Calculated properties

| formula | space group | theory | average volume per atom [Å3/atom] |
|---|---|---|---|
| ordered Hg0.25Zn0.75S0.75Se0.25 | P3m1 | Stillinger-Weber (force field) | 21.9 |